Computed values

crystal  system  functional  remark  isotropic ¹³C hyperfine coupling a [MHz]  axial ¹³C hyperfine coupling b (A∥ = a + 2b) [MHz]  net spin on the atom (in its Voronoi cell) [electrons]
4H-SiC  complex of a C vacancy and a C vacancy (V_C–V_C), 4H polytype, charge +1, spin 1/2, on the hexagonal site of C and the quasi-cubic site of C, about Cs symmetry, nucleus: C with 4 Si at 1.87 to 2.03 Å, 3.43 Å from the atom with the most spin, mean of 2 alike  DD-PBE0 on HSE06 geometries  -  32.6  4.50  0.046
cubic diamond (C)  As substitutional (As_C), charge 0, spin 1/2, about C3v symmetry, nucleus: C with 4 C at 1.54 to 1.56 Å, 2.93 Å from the atom with the most spin, mean of 3 alike  PBEsol on HSE06 geometries  the cell is far too small for this state  24.9  0.12  0.008